With r2SCAN+rVV10, we obtain for Mn₃K₂S₄ in Pccm (remark: the magnetic order is undecided) a total magnetic moment per atom of 0.0 Bohr magnetons per atom.
Calculations on RbXeF5 in Cmc21 with r2SCAN meta-GGA yield a total magnetic moment per atom of 0.0 Bohr magnetons per atom.
With r2SCAN+U, we obtain for MnPbCs₂F₆ in P6₃/mmc a total magnetic moment per atom of 0.0 Bohr magnetons per atom.
With rev-vdW-DF2, we obtain for Th₂SeS₃ in Pmn2₁ a total magnetic moment per atom of 0.0 Bohr magnetons per atom.